According to DFT (PBEsol), F₆MgZn₂ [P3̄1m, #162] has a mean electron effective mass of 0.48 electron masses.
According to DFT (PBEsol), Br₂IPbTl [Cmc2₁, #36] (on the lattice of CsPbIBr2) has a calculated smallest direct gap of 2.514 eV.
According to DFT (PBEsol), CaF₆Re [R3̄m, #166] has a formation energy of -2.64 eV per atom.
At the EAM (force field) level, AuCo₂NiPt₄ [P4mm, #99] shows an elastic constant C44 of 67.18 GPa, a Poisson's ratio (Hill average) of 0.390, a longitudinal speed of sound in a polycrystal of 4.017 km/s, a transverse speed of sound in a polycrystal of 1.704 km/s and an elastic Debye temperature of 240.3 K.